Simulation summary

CdZnSSe [Pmm2], substitutional Al on the Cd site, 1/8 substitution by PBE -> lattice constant a 4.086 Å, lattice constant b 4.118 Å, lattice constant c 5.839 Å, mean distance from the doped site to its 4 nearest neighbours 2.389 Å, change in volume per atom -0.077 %
ordered Sn0.5Ge0.5 [P3m1] by PBEsol -> lattice constant a 4.324 Å, lattice constant c 10.59 Å